1. sodium titanium chloride (Na6TiCl8) (R-3m): r2SCAN+U shifted to the HSE06 gap energy at which direct absorption first reaches 10 per micrometre 6.78 eV, linear absorption coefficient (direct transitions, 589 nm) 0.00 per μm, limiting efficiency of a 0.5-micrometre-thick solar cell based on the direct absorption spectrum 0.4 %